Task: estimate the rev-vdW-DF2 result for PbSe (#63).
Answer: formation energy from the elements -0.53 eV per atom
Experiment gives PbSe (Fm-3m) a formation enthalpy of -102.9 kJ/mol (298 K).

Task: estimate the DFT (PBE) result for Ca2TiMnO6 (#123) (remark: not the ground state; doubtful: it includes the strain energy of another functional's geometry).
Answer: formation energy from the elements -2.66 eV per atom

Task: estimate the PBE+U result for Cu5CrF8 (R-3m).
Answer: formation energy from the elements -1.67 eV per atom

Task: estimate the DFT (PBE) result for SnSi3Ge4 (#25).
Answer: formation energy from the elements 0.06 eV per atom

Task: estimate the PET-OMat-S (machine-learned potential) result for FeCo2Pd (#187).
Answer: formation energy from the elements 0.09 eV per atom

Task: estimate the rVV10 result for AlBNP (Amm2).
Answer: formation energy from the elements -0.20 eV per atom

Q: What does DFT (PBEsol) give for Cs4AsF (#166)?
A: The formation energy from the elements is -0.97 eV per atom.

Q: What does r2SCAN meta-GGA give for Ge3As4 (#176)?
A: The formation energy from the elements is 0.22 eV per atom.

Q: What does PET-MAD-S 1.6 (machine-learned potential) give for NaSi (Fm-3m)?
A: The formation energy from the elements is 0.96 eV per atom.

Task: estimate the MS2 result for Sn2GeSi (Cm) (remark: doubtful: it includes the strain energy of another functional's geometry).
Answer: formation energy from the elements 0.22 eV per atom

Q: What does PET-MAD-S 1.6 (machine-learned potential) give for MoSeTe (#12) (remark: doubtful: it includes the strain energy of another functional's geometry)?
A: The formation energy from the elements is -0.51 eV per atom.

Task: estimate the DFT-LDA result for CsPt2Te3 (#166) (remark: doubtful: it includes the strain energy of another functional's geometry).
Answer: formation energy from the elements -0.51 eV per atom

Task: estimate the r2SCAN meta-GGA result for Na4GeO3 (#9).
Answer: formation energy from the elements -1.62 eV per atom

Q: What does rev-vdW-DF2 give for GaB2N2P (#156)?
A: The formation energy from the elements is -0.67 eV per atom.

Task: estimate the DFT (PBE) result for CoNi3Si8 (#65) (remark: doubtful: it includes the strain energy of another functional's geometry).
Answer: formation energy from the elements -0.39 eV per atom

Q: What does rev-vdW-DF2 give for SbB3N4 (#25)?
A: The formation energy from the elements is -0.09 eV per atom.

Task: estimate the DFT (PBE) result for HfNbTe4 (#10) (remark: doubtful: it includes the strain energy of another functional's geometry).
Answer: formation energy from the elements -0.60 eV per atom

Task: estimate the DFT-LDA result for Ga2Al3P4As (#160) (remark: doubtful: it includes the strain energy of another functional's geometry).
Answer: formation energy from the elements -0.49 eV per atom

Q: What does DFT (PBE) give for TiWO4 (#7)?
A: The formation energy from the elements is -2.33 eV per atom.

Q: What does r2SCAN meta-GGA give for Pb6TeS2Se3 (#8) (remark: doubtful: it includes the strain energy of another functional's geometry)?
A: The formation energy from the elements is -0.59 eV per atom.

Q: What does r2SCAN meta-GGA give for Ti2TaNbRu4 (#47)?
A: The formation energy from the elements is -0.58 eV per atom.

Task: estimate the PBE+D3 result for CsRbAl2BrCl5 (Imm2).
Answer: formation energy from the elements -1.69 eV per atom

Q: What does DFT (PBEsol) give for Zr4Sn2CN (#164)?
A: The formation energy from the elements is -1.10 eV per atom.

Task: estimate the PET-OMAD-S+D3(BJ) (machine-learned potential) result for Al2SbAs (#46).
Answer: formation energy from the elements -0.16 eV per atom

Task: estimate the DFT (PBEsol) result for ScAlGa2O6 (#146).
Answer: formation energy from the elements -2.62 eV per atom

Task: estimate the DFT-LDA result for B1 SiC (remark: doubtful: it includes the strain energy of another functional's geometry).
Answer: formation energy from the elements 0.38 eV per atom
In experiments on SiC (3C, F-43m), the formation enthalpy is -62.7 kJ/mol (298 K).

Task: estimate the r2SCAN meta-GGA result for Ga7PSb6 (#160).
Answer: formation energy from the elements -0.24 eV per atom

Q: What does r²SCAN+SOC give for LaCN (#12) (remark: doubtful: it includes the strain energy of another functional's geometry)?
A: The formation energy from the elements is -0.66 eV per atom.

Task: estimate the r2SCAN meta-GGA result for Nb2WRuO8 (#47) (remark: doubtful: it includes the strain energy of another functional's geometry).
Answer: formation energy from the elements -2.14 eV per atom

Task: estimate the r²SCAN+rVV10 result for TiPtSe4 (#164) (remark: doubtful: it includes the strain energy of another functional's geometry).
Answer: formation energy from the elements -0.85 eV per atom

Task: estimate the PET-MAD-S 1.6 (machine-learned potential) result for GeScGaTe4 (#160) (remark: doubtful: it includes the strain energy of another functional's geometry).
Answer: formation energy from the elements -0.59 eV per atom

Q: What does DFT (PBEsol) give for Sn3Si3CGe5 (P3m1)?
A: The formation energy from the elements is 0.26 eV per atom.